Calculated properties

- CoNiSi4Y2 (#38): r²SCAN absorption cross section per unit volume of a small sphere in water from 400 to 700 nm 15 μm²/μm³, absorption cross section per unit volume of a small sphere in water from 700 to 1350 nm 8.4 μm²/μm³
- BGe3Zr5 (#193): r²SCAN absorption cross section per unit volume of a small sphere in water from 400 to 700 nm 11 μm²/μm³, absorption cross section per unit volume of a small sphere in water from 700 to 1350 nm 5.7 μm²/μm³
- Fe3Hf2Ru (#194): r²SCAN absorption cross section per unit volume of a small sphere in water from 400 to 700 nm 11 μm²/μm³, absorption cross section per unit volume of a small sphere in water from 700 to 1350 nm 3.5 μm²/μm³
- ordered Sr0.5Ca0.5Ni (#38): r²SCAN absorption cross section per unit volume of a small sphere in water from 400 to 700 nm 18 μm²/μm³, absorption cross section per unit volume of a small sphere in water from 700 to 1350 nm 7.4 μm²/μm³
- Au2Ca8Rh (#12): r²SCAN absorption cross section per unit volume of a small sphere in water from 400 to 700 nm 49 μm²/μm³, absorption cross section per unit volume of a small sphere in water from 700 to 1350 nm 7.0 μm²/μm³
- Hf2Nb3P2 (#12): r²SCAN absorption cross section per unit volume of a small sphere in water from 400 to 700 nm 12 μm²/μm³, absorption cross section per unit volume of a small sphere in water from 700 to 1350 nm 4.7 μm²/μm³
- Al2MgY3 (#123): r²SCAN absorption cross section per unit volume of a small sphere in water from 400 to 700 nm 15 μm²/μm³, absorption cross section per unit volume of a small sphere in water from 700 to 1350 nm 3.3 μm²/μm³
- B4Os4Pr (#86): r²SCAN absorption cross section per unit volume of a small sphere in water from 400 to 700 nm 8.7 μm²/μm³, absorption cross section per unit volume of a small sphere in water from 700 to 1350 nm 3.4 μm²/μm³
- CuMoPd4 (#47): r²SCAN absorption cross section per unit volume of a small sphere in water from 400 to 700 nm 9.1 μm²/μm³, absorption cross section per unit volume of a small sphere in water from 700 to 1350 nm 3.0 μm²/μm³
- CaZn2 (Fd-3m): r²SCAN absorption cross section per unit volume of a small sphere in water from 400 to 700 nm 26 μm²/μm³, absorption cross section per unit volume of a small sphere in water from 700 to 1350 nm 2.8 μm²/μm³
- Si3V3W2 (#72): r²SCAN absorption cross section per unit volume of a small sphere in water from 400 to 700 nm 12 μm²/μm³, absorption cross section per unit volume of a small sphere in water from 700 to 1350 nm 4.0 μm²/μm³
- Al2BaIrMg (#123): r²SCAN absorption cross section per unit volume of a small sphere in water from 400 to 700 nm 10 μm²/μm³, absorption cross section per unit volume of a small sphere in water from 700 to 1350 nm 4.0 μm²/μm³
- IrNiTi (#194): r²SCAN absorption cross section per unit volume of a small sphere in water from 400 to 700 nm 7.3 μm²/μm³, absorption cross section per unit volume of a small sphere in water from 700 to 1350 nm 4.2 μm²/μm³
- BRh3SiY (#187): r²SCAN absorption cross section per unit volume of a small sphere in water from 400 to 700 nm 21 μm²/μm³, absorption cross section per unit volume of a small sphere in water from 700 to 1350 nm 3.7 μm²/μm³
- LaMgRu (#189): r²SCAN absorption cross section per unit volume of a small sphere in water from 400 to 700 nm 14 μm²/μm³, absorption cross section per unit volume of a small sphere in water from 700 to 1350 nm 3.7 μm²/μm³
- CuS2 (R-3m): r²SCAN absorption cross section per unit volume of a small sphere in water from 400 to 700 nm 31 μm²/μm³, absorption cross section per unit volume of a small sphere in water from 700 to 1350 nm 13 μm²/μm³